Computed values

crystal	symmetry	case	method	computed band gap [eV]	experiment
ZrVSn	P4/nmm, no. 129	-	optB88-vdW	0.0	-
Ta3V2	I4/mmm	-	SCAN	0.0	-
AuNCO	Cmcm, no. 63	keeping the AgNCO lattice	LDA+U	0.8	-
NbOI3	C2/m	-	HSE06+D3(BJ)	1.4	-
CaZnO2	P-4m2, no. 115	-	r2SCAN+rVV10	1.5	-
Mo4Al	I4/m	-	PBEsol+DMFT	0.0	-
HfNb2TaN4	P3m1	on the lattice of HfNb2VN4	HSE12+SOC	0.0	-
InYTe2	Cm	-	HSE06	0.5	-
In4BiSb3S4	P1, no. 1	-	rVV10	0.5	-
Hf4N	Pm-3m, no. 221	under uniaxial strain of -0.75% in the [001] direction	HSE03	0.0	-
beta-Ga2Se3	-	-	DD-RSH-CAM	2.4	band gap = 2.04 eV (β, 77 K, indirect, electroabsorption)
PbGeSi2O8	Immm	-	PBEsol	1.4	-
Mn2CoSn	F-43m	-	revTPSS	0.0	-
Nb2Ru2CN2	Imm2	-	SG4	0.0	-
ordered ZnSe0.5Te0.5	P-4m2, no. 115	-	r2SCAN+D3(BJ)	1.5	ZnSe0.5Te0.5 (alloy, F-43m): band gap = 2.3 eV
ScHfIr2	Cmmm, no. 65	-	r2SCAN+SOC	0.0	-